compound	symmetry	functional	main component V_zz of the EFG tensor at Sr [×10²¹ V/m²]	η of the EFG at Sr	absolute value of eQV_zz/h at the strontium nucleus [MHz]	highest nuclear quadrupole resonance frequency of strontium [MHz]	main component V_zz of the EFG tensor at Ca [×10²¹ V/m²]	main component V_zz of the EFG tensor at Zn [×10²¹ V/m²]
CaGe2SrZn2	P-3m1	r²SCAN	-0.97	0.00	7.12	1.19	-0.03	11.2